## NO* on N/Ti-terminated TiN(100)
optB88-vdW//rev-vdW-DF2 results
remark: the same calculation in rev-vdW-DF2 missed its lab check on binding energies
harmonic free energy of adsorption at 10 Pa (200 °C): -0.75 eV
harmonic free energy of adsorption at 10 Pa (300 °C): -0.50 eV
harmonic free energy of adsorption at 10 Pa (400 °C): -0.24 eV

## gas-phase dissociative ionization e⁻ + CuMe2 → CuMe⁺ + CH3 + 2 e⁻
B2GP-PLYP-D3(BJ)//ωB97X-D3(BJ) results
remark: not checked against measurements; the double hybrid and the other functionals disagree
thermochemical threshold energy at 0 K: 9.10 eV

## glassy InGaZnO4, O atom (bonded to 1 In, 1 Ga and 2 Zn; 3.25 Å from the defect) at an O vacancy holding two H (charge 0; as one H on metal and a hydroxyl; the missing O was bonded to 3 In; nearest metals In at 2.0 Å, In at 2.1 Å, In at 2.3 Å, Zn at 3.0 Å and Zn at 3.2 Å)
LAK on r2SCAN geometries results
remark: such values missed their lab check; a learned potential made the glass; it may ionize in a larger cell; includes a lasting rearrangement of the glass
quadrupole coupling C_Q of ¹⁷O: 1.53 MHz

## bond cleavage in SiBr2N(CH3)2* yielding N(CH3)2* and SiBr2* on a hexagonal MoSi2(10-11) surface terminated by Si atoms
rev-vdW-DF2 results
remark: not checked against measurements
reaction energy (each species adsorbed separately): -0.24 eV

## bare NiSi(010), in the setting Pnma, whose b is the shortest axis, surface Ni atom (bonded to 4 Si, and to Cl and Zr of the adsorbate; level with the adsorbate-free surface's top heavy atom; one of 2 alike) beside intact adsorbed ZrCl4, coverage 0.89 per nm²
r2SCAN ΔSCF on r2SCAN+rVV10 geometries results
remark: its lab check passed, but had no case like this; the thin slab distorts; the surface is metastable, as it has a lower form; its calibration, in a metal, may not carry over; a bond of the surface opens
core-level Ni 2p3/2 binding energy (from the Fermi level, calibrated to one measured line): 852.74 eV

## InMe3/Ti(0001) adsorption system with no coadsorbates, molecular adsorbate, areal density 0.84 nm⁻²
r2SCAN+rVV10 results
remark: this method missed its lab check; partly dissociated, with a bond stretched by over 18%; may include a change of the slab's magnetic state; the slab's magnetism is unchecked; the slab's magnetism is probably much exaggerated; at best metastable, as a reacted form is lower in r2SCAN+rVV10
adsorption energy (negative if bound): -2.39 eV

## bare (100)-oriented copper surface, ordered monolayer of the phosphonic acid C10H6F17O3P (R-PO(OH)2 → RPO3* + H2, R = 1H,1H,2H,2H-perfluorodecyl), coverage 3.16 molecules nm⁻², 1 per surface cell
optB88-vdW on rev-vdW-DF2 geometries results
remark: this kind of calculation missed its lab check; such changes were mostly too negative; noisy by about 0.05 eV
change in work function on coating: 1.67 eV

## free-standing slab model of the (110) surface of polar orthorhombic Pmn2_1 HfO2 containing 5 cation layers, Miller indices referred to a 3.4 × 5.1 × 3.8 Å cell, 2 H2O adsorbed per 47 Å² surface cell on each side
one-shot HSE06 on r2SCAN+rVV10 orbitals and geometries results
remark: not checked against measurements; sensitive to the arrangement of H; the k-mesh can miss a band edge
ionisation energy (face with the higher vacuum level): 7.61 eV
ionisation energy (face with the lower vacuum level): 7.58 eV
electron affinity (face with the higher vacuum level): 1.88 eV
electron affinity (face with the lower vacuum level): 1.85 eV
calculated band gap (counting any surface states): 5.73 eV

## sapphire (alumina), C_Al-Vac_Al associate, charge +3, spin 5/2, about C1 symmetry, nucleus: Al with 6 O at 1.83 to 2.00 Å, 1.98 Å from the atom with the most spin
HSE06 results
remark: the isotropic part lacks core polarization
isotropic ²⁷Al hyperfine coupling a: -7.83 MHz
axial ²⁷Al hyperfine coupling b (A∥ = a + 2b): 0.08 MHz

## clean Si(001)-(2×1), reaction Si3H8(g) → SiH(SiH3)2* + H* (dissociative adsorption) at the two atoms of one dimer (bare Si and bare Si), cell cross-section 2.36 nm² parallel to the surface
r2SCAN+rVV10 results
length of the new Si-Si bond in the product: 2.34 Å
length of the new H-Si bond in the product: 1.49 Å

## acidic hydrolysis of Si(NHSiH3)2(OH)-OSiH3 (a SiON cluster model) at the Si-O bond by H3O⁺ in aqueous solution, 3 extra explicit H2O, [etchant] = 1 M, associative pathway
ωB97M-V/SMD//B3LYP-D4 results
remark: this method missed its lab check
Gibbs energy of the reactant complex relative to the separated reactants (25 °C): 26.2 kJ/mol
Gibbs energy of the first transition state relative to the separated reactants (Si-O forms, 25 °C): 50.8 kJ/mol
Gibbs energy of the first intermediate relative to the separated reactants (adduct, 25 °C): 28.2 kJ/mol
Gibbs energy of the second transition state relative to the separated reactants (3 H transfers, 25 °C): 60.5 kJ/mol
Gibbs energy of the second intermediate relative to the separated reactants (adduct, 25 °C): 1.1 kJ/mol
Gibbs energy of the third transition state relative to the separated reactants (Si-O forms, 25 °C): 42.8 kJ/mol

## gas-phase reaction Al(CH3CH(CH3)O)I2 → AlI2 + CH3CH(CH3)O
a collision-limit estimate on r2SCAN-D4//PBE0-D3(BJ) with Lindemann falloff results
remark: not checked against measurements
log10 of an upper bound on the rate constant in s⁻¹ (300 °C, in 100 Pa of N2): -19.9

## tetragonal (P42/nmc) Hf0.5Zr0.5O2 with Cd on 3.12% of the cation sites and compensating vacancies on 1.56% of the O sites, stress-free, one quasi-random Zr16Hf15CdO63 cell
r2SCAN+rVV10 results
remark: not checked against measurements
shortest edge of the pseudocubic cell: 5.073 Å
middle edge of the pseudocubic cell: 5.073 Å
longest edge of the pseudocubic cell: 5.181 Å

## formation of SiH3* and an adsorbed iodine atom from SiH3I* on silicon-terminated C49-type TiSi2(021) (Miller indices for a < c < b)
optB88-vdW//rev-vdW-DF2 results
remark: not checked against measurements
reaction energy (each species adsorbed separately): -1.54 eV

## wurtzite Al0.67Sc0.33N carrying Ti on the cation sublattice at 4.17% site occupancy and C on the anion sublattice at 4.17% site occupancy, stress-free, Al30Sc16Ti2C2N46 SQS supercell, one configuration
HSE06 results
remark: the same calculation in r2SCAN+rVV10 missed its lab check
electromechanical coupling kt²: 23.1 %

## a-In-Ga-O (cation ratio In:Ga = 3:1), Ga atom (bonded to 5 O; 3.78 Å from the defect) at interstitial H (charge +1; as a hydroxyl; nearest metals In at 2.5 Å, In at 2.7 Å, In at 2.7 Å, In at 2.9 Å and In at 3.0 Å)
LAK on r2SCAN geometries results
remark: such values missed their lab check; a learned potential made the glass; includes a lasting rearrangement of the glass
quadrupole coupling C_Q of ⁷¹Ga: 8.7 MHz

## thermal atomic layer deposition of ruthenium on Ru(0001) using sequential pulses of bis(ethylcyclopentadienyl)ruthenium, O2 and NH3, doses: 10 Pa for 2 s then 100 Pa for 10 s then 100 Pa for 10 s, with 5 s purges
a mean-field microkinetic model on optB88-vdW//rev-vdW-DF2 (worse than guessing on published processes) results
remark: this model missed its lab check; the model has no sink for the precursor's carbon, so any that stays limits growth; self-limited growth
net Ru growth per cycle (400 °C): 1.5 atoms/nm²

## interstitial hydrogen in amorphous indium gallium zinc oxide (In:Ga:Zn = 1:3:2)
HSE06 results
remark: a learned potential made the glass; not checked against measurements; the RPA puts such levels lower in energy; some of its traps are shallow in r2SCAN, and may ionise in a larger cell
standard deviation over samples of the transition level (+1/-1, between each charge's most stable site): 0.20 eV

## the reaction Mo(NH3)Cl3* → Mo(NH3)Cl2* + Cl* on Mo/N-terminated β-Mo2N(001)
rev-vdW-DF2 results
remark: this method puts whole depositions too far uphill
reaction energy (each species adsorbed separately): -0.24 eV

## the gas-phase protolysis MoO2Br2 + HN(CH3)2 → MoO2(N(CH3)2)Br + HBr
ωB97M-V//ωB97X-D3(BJ) results
Eckart tunneling factor at the highest transition state (100 °C): 1.3
Eckart tunneling factor at the highest transition state (200 °C): 1.2
Eckart tunneling factor at the highest transition state (300 °C): 1.1
Eckart tunneling factor at the highest transition state (400 °C): 1.1

## h-BN-like bulk AlN (layers kept flat) with 8.33 cat.% La overall and alternating La-containing and La-free basal planes, unstrained Al44La4N48 supercell
HSE06 on r2SCAN+rVV10 geometries results
remark: not checked against measurements
highest filled level relative to the wurtzite phase's (aligned at the anions): 0.44 eV
lowest empty level relative to the wurtzite phase's (aligned at the anions): -0.53 eV

## Ta6S (P-1), r²SCAN meta-GGA geometry, axes labelled b, c, a from longest to shortest
HSE06 + Boltzmann transport with a constant mean free path results
remark: not checked against measurements
transverse orbital magnetoresistance Δρ/ρ (averaged over three axes, with field times mean free path at 100 T nm): 4.3 %
transverse orbital magnetoresistance Δρ/ρ (averaged over three axes, with field times mean free path at 1000 T nm): 110 %
longitudinal orbital magnetoresistance Δρ/ρ (averaged over three axes, with field times mean free path at 100 T nm): 2.5 %
longitudinal orbital magnetoresistance Δρ/ρ (averaged over three axes, with field times mean free path at 1000 T nm): 43 %

## gaseous GaH2Cl, name: chlorodihydridogallium
ωB97M-V without VV10//ωB97X-D3(BJ) results
dipole moment: 2.03 D

## reaction CH3C* + O* → CH2C* + OH* on the Ir(111) surface
harmonic transition-state theory on RPBE//rev-vdW-DF2 results
log10 of the forward rate constant in s⁻¹ (200 °C, per site at unit coverages): -5.2
log10 of the forward rate constant in s⁻¹ (300 °C, per site at unit coverages): -2.0
log10 of the forward rate constant in s⁻¹ (400 °C, per site at unit coverages): 0.1
log10 of the backward rate constant in s⁻¹ (300 °C, per site at unit coverages): 3.2